DFT results

## MgHgSi2As4 [I-4]
DFT (r2SCAN) results
remark: signs depend on the cell's orientation
electronic contribution to the Pockels coefficient r63: -3.77 pm/V
electronic contribution to the Pockels coefficient r41: -3.92 pm/V
electronic contribution to the Pockels coefficient r51: 0.44 pm/V
electronic contribution to the Pockels coefficient r13: 0.42 pm/V

## GaPSe2S2 [P1]
r2SCAN and r2SCAN+rVV10 results
remark: signs depend on the cell's orientation
electronic contribution to the Pockels coefficient r41: -3.38 pm/V
electronic contribution to the Pockels coefficient r52: -3.40 pm/V
electronic contribution to the Pockels coefficient r63: -3.54 pm/V
electronic contribution to the Pockels coefficient r51: 2.06 pm/V
electronic contribution to the Pockels coefficient r13: 2.15 pm/V
electronic contribution to the Pockels coefficient r11: -1.69 pm/V